Calculations on a Ru3ZnSi2(110) slab in P4/mmm (8.2 Å thick) with MS-PBEl yield an E_vac − EF of 4.63 eV.

Calculations on a neutral Zr vacancy (next to 4 S and 2 Se) in a sheet of Zr3S2Se3Te (27-atom cell, from the pure elements) with r2SCAN+SOC (remark: doubtful: it includes the strain energy of another functional's geometry) yield a formation energy of 6.45 eV.

Calculations on neutral Au on the Pd site (AuPd) (site 2 of 5) in NbPd14Au in P4/mmm (32-atom cell, chemical potentials of the pure elements) with MS1 (remark: doubtful: it includes the strain energy of another functional's geometry) yield a formation energy of -0.36 eV.

With r²SCAN, we obtain for ordered Mg0.2Zn0.8Se0.8Te0.2 in C2 a cell volume per atom of 24.5 Å3/atom.

With HSEsol, we obtain for an ordered In2S1.5Se1.5(100) slab in C2 (14.7 Å thick) a computed bandgap energy of 1.10 eV.

Calculations on a Ba4MgIn(110) slab in P4/mmm (6.0 Å thick) with r²SCAN yield an E_surf of 0.38 J/m^2.

Calculations on a Bi atom occupying a Sn lattice site (BiSn) in HfRh6Sn in P4/mmm (1 in every 4 substituted) with r²SCAN yield a substitution energy of 0.96 eV.

Calculations on a two-dimensional structure of Nb2CSe2 in P-3m1 (1-layer) with HSE06+D3(BJ) (remark: doubtful: it includes the strain energy of another functional's geometry) yield a ΔEf of -0.82 eV atom⁻¹.

With GGA-PBEsol, we obtain for IrNi6Ag5 in Immm a magnetic moment per atom of 0.22 Bohr magnetons per atom.

Calculations on a neutral Cu interstitial (Cu_i) in CaMg2S3 in Immm (30-atom cell, chemical potentials of the pure elements) with HSE06 (remark: doubtful: it includes the strain energy of another functional's geometry) yield a formation energy of 3.34 eV.

With GGA-PBEsol, we obtain for an ordered Mg0.5Cd0.5Te(11-20) slab in R3m (6.9 Å thick) an electron affinity of 3.55 eV.

Calculations on SrNi2Si2 in I4/mmm with rMS-RPBEl (remark: doubtful: it includes the strain energy of another functional's geometry) yield a ΔEf of -0.47 eV atom⁻¹.